First-principles data

- Li2PdO2 (Immm): PBEsol Debye temperature from elastic constants 470.1 K